## Pt3 Rh2 (I4/mmm, tetragonal), neutral Pt antisite on the Rh site (PtRh), supercell of 45 atoms
DFT-HSE06 results
density of states N(E) averaged over approximately E$_F$ ± 0.4 eV: 1.159 states/eV per atom

## B1 Ga1 In2 Sb4 (Pmm2, orthorhombic), Cd at the In position (CdIn), substituted fraction x = 1/8
DFT-r2SCAN results
density of states N(E) averaged over approximately E$_F$ ± 0.4 eV: 0.182 states/eV per atom